Computed values

| Compound | System | Method | Remark | Result |
|---|---|---|---|---|
| O-vacancy defect near the interface of an amorphous Al2O3 film on amorphous InGaZn4O7 | 2.2 Å from interface 1 in a-InGaZn4O7, coordinated by 4 Zn | TASK | one site in one model; a metastable level in HSE06; a lower structure may be missing; the same calculation in HSE06 missed its lab check | (+2/+1) charge transition level above the VBM of amorphous InGaZn4O7 1.20 eV |
| N on O's site near the interface of amorphous HfO2 on amorphous InGaZn4O7 | 6.7 Å into the amorphous InGaZn4O7 from interface 1 | TASK | one site in one model; the glass itself may hold the carrier; includes a wider rearrangement of the stack; the same calculation in HSE06 missed its lab check | (+3/+2) charge transition level above the VBM of amorphous InGaZn4O7 0.50 eV; (+2/+1) charge transition level above the VBM of amorphous InGaZn4O7 0.72 eV; (+2/0) charge transition level above the VBM of amorphous InGaZn4O7 0.74 eV; (+1/-1) charge transition level above the VBM of amorphous InGaZn4O7 0.76 eV |